First-principles data

La$_{3}$AuIn$_{2}$ (space group P4/mmm)
functional: DFT (PBEsol)
volume: 28.1 Å³ per atom

Al$_{2}$PAs (space group P-4m2), at 4 GPa
functional: DFT-LDA
volume: 20.4 Å³ per atom